Computed values

- Sn₂BiSbSe₅ [Cm, #8], neutral Se-site vacancy (VSe) (site 4 of 5), relative to the pure elements, supercell of 36 atoms: r2SCAN+D3(BJ) (remark: doubtful: it includes the strain energy of another functional's geometry) formation energy 1.8 eV
- TiNb₅Mo₆ [Immm, #71], neutral Nb antisite on the Mo site (NbMo) (next to 6 Nb and 2 Ti), relative to the pure elements, supercell of 24 atoms: HSE06 (remark: doubtful: it includes the strain energy of another functional's geometry) formation energy 0.3 eV
- ordered Sc₀.₅Ga₀.₅N [R3̄m, #166], neutral Ga-site vacancy (VGa), relative to the pure elements, supercell of 28 atoms: MACE-MPA-0 (machine-learned potential) formation energy 2.2 eV
- Zr₂WSi₂ [P4/mbm, #127], neutral Si-site vacancy (VSi), relative to the pure elements, supercell of 30 atoms: HSE06 (remark: doubtful: it includes the strain energy of another functional's geometry) formation energy 3.9 eV
- Ca6Au5Cu [C2/m], neutral Cu-on-Ca antisite (next to 6 Au and 2 Cu), 36-atom cell, from the pure elements: r²SCAN formation energy 1.3 eV
- SrRuO3 [R-3c], neutral Ru vacancy, 30-atom cell, from the pure elements: BEEF-vdW (remark: doubtful: it includes the strain energy of another functional's geometry) formation energy 2.2 eV
- SrCa₂YPt [P4/mmm, #123], neutral native Y interstitial (Yᵢ), relative to the pure elements, supercell of 30 atoms: PET-MAD-S 1.6 (machine-learned potential) (remark: doubtful: the cell, or its vacuum, may be too small for this result) formation energy -1.0 eV
- MnFeNi₆ [P4/mmm, #123], neutral Ni-site vacancy (VNi) (next to 2 Fe, 2 Mn and 8 Ni), relative to the pure elements, supercell of 32 atoms: PET-OMat-S (machine-learned potential) formation energy 1.8 eV
- Ga₇AlAs₇Sb [R3m, #160], neutral Sb antisite on the As site (SbAs) (site 3 of 7), relative to the pure elements, supercell of 48 atoms: LDA (remark: doubtful: it includes the strain energy of another functional's geometry) formation energy 0.6 eV
- Ag5F3Br2 [C2/m], neutral Ag vacancy (10-fold site), 30-atom cell, from the pure elements: PBEsol formation energy 0.1 eV
- PtCuAl6 [Pmmm], neutral Cu vacancy, 32-atom cell, from the pure elements: PBEsol formation energy 0.8 eV
- AlPS₂Se₂ [P222, #16], neutral Al-site vacancy (VAl) (next to 4 S), relative to the pure elements, supercell of 24 atoms: HSE06+D3(BJ) (remark: doubtful: it includes the strain energy of another functional's geometry) formation energy 5.5 eV
- Ni₂AgTe₃ [P3̄m1, #164], neutral native Ni interstitial (Niᵢ), relative to the pure elements, supercell of 36 atoms: r2SCAN+rVV10 formation energy 0.1 eV
- H₂MnAsO₅ [C2/c, #15], neutral O-site vacancy (VO) (next to 1 As and 1 Mn), relative to the pure elements, supercell of 36 atoms: LDA (remark: not the ground state; doubtful: it includes the strain energy of another functional's geometry) formation energy 2.8 eV
- Hg₄SiSe₆ [Cc, #9], neutral Se-site vacancy (VSe) (site 4 of 6), relative to the pure elements, supercell of 44 atoms: r2SCAN+D4+SOC (remark: doubtful: it includes the strain energy of another functional's geometry) formation energy 1.4 eV
- Zr₂NiAl₈ [P4/mmm, #123], neutral native Zr interstitial (Zrᵢ), relative to the pure elements, supercell of 44 atoms: r²SCAN formation energy -0.1 eV
- HfZrTi4N6 [P3m1], neutral Ti vacancy (site 3 of 4), 48-atom cell, from the pure elements: r²SCAN formation energy 3.0 eV
- Pd₁₂CuSb₃ [P4/mmm, #123], neutral Cu antisite on the Sb site (CuSb) (site 1 of 2), relative to the pure elements, supercell of 32 atoms: BEEF-vdW (remark: doubtful: it includes the strain energy of another functional's geometry) formation energy 1.0 eV
- MnFe₂Co₃Ni₆ [P2/m, #10], neutral Fe-site vacancy (VFe), relative to the pure elements, supercell of 24 atoms: HSE06 (remark: doubtful: it includes the strain energy of another functional's geometry) formation energy 1.8 eV
- WRh6Sn [P4/mmm], neutral Rh vacancy (next to 8 Rh and 4 Sn), 32-atom cell, from the pure elements: r2SCAN+SOC formation energy 1.3 eV
- Ag₂Cu₂Al₃ [R3m, #160], neutral Al-site vacancy (VAl) (next to 6 Al and 6 Cu), relative to the pure elements, supercell of 28 atoms: PBEsol formation energy 1.6 eV
- AgGeAsO₅ [C2/c, #15], neutral As-site vacancy (VAs), relative to the pure elements, supercell of 32 atoms: r2SCAN+rVV10 (remark: doubtful) formation energy 8.0 eV
- V₆GeSb [Pm3̄, #200], neutral Ge-site vacancy (v_Ge), relative to the pure elements, supercell of 32 atoms: PBEsol formation energy 5.7 eV
- TiAg3Zn12 [P4/mmm], neutral Ag vacancy (site 2 of 2), 32-atom cell, from the pure elements: r2SCAN+SOC (remark: doubtful: it includes the strain energy of another functional's geometry) formation energy 0.7 eV
- Yb₄Os₇Ge₆ [Im3̄m, #229], neutral Ge-site vacancy (VGe), relative to the pure elements, supercell of 34 atoms: r²SCAN (remark: doubtful) formation energy 3.2 eV
- SnSi11 [P31m], neutral Si vacancy (site 5 of 5), 36-atom cell, Si-rich: PBEsol (remark: doubtful) formation energy 3.3 eV
- MgCd₂S₂Te [P3m1, #156], neutral Cd-site vacancy (VCd) (next to 4 S), relative to the pure elements, supercell of 24 atoms: r²SCAN (remark: doubtful) formation energy 3.3 eV
- Y₃Se₂ [R3̄m, #166], neutral Y-site vacancy (VY) (6-fold site), yttrium-rich, 35 atoms/cell: MACE-MPA-0 (machine-learned potential) formation energy 1.2 eV
- ordered InAs₀.₈₇₅Sb₀.₁₂₅ [R3, #146], neutral In-site vacancy (VIn) (site 4 of 4), relative to the pure elements, supercell of 32 atoms: HSE06 (remark: doubtful: it includes the strain energy of another functional's geometry) formation energy 2.4 eV
- Ti₃TaC₂N₂ [R3̄m, #166], neutral H at an interstitial site (Hᵢ), relative to the pure elements, supercell of 32 atoms: HSE06 (remark: doubtful: it includes the strain energy of another functional's geometry) formation energy 1.8 eV
- PtNb₂S₆, neutral Nb-site vacancy (VNb) in a sheet, relative to the pure elements, supercell of 27 atoms: WC formation energy 6.6 eV
- Ba4Ga3Ge [Pmm2], neutral Ba vacancy (next to 8 Ba, 5 Ga and 2 Ge), 32-atom cell, from the pure elements: vdW-DF3-opt2 (remark: doubtful: it includes the strain energy of another functional's geometry) formation energy 2.0 eV